Simulation summary

When an isolated pair of neutral Re and Tl atoms (lowest electronic state found, classical scattering by the repulsive part of the potential, by centre-of-mass energy) is calculated with scalar-relativistic LDA (remark: not checked against measurements), the diffusion cross section at 100 eV is 5.86 Å², the diffusion cross section at 300 eV is 3.85 Å², the diffusion cross section at 1000 eV is 2.29 Å² and the diffusion cross section at 3000 eV is 1.34 Å².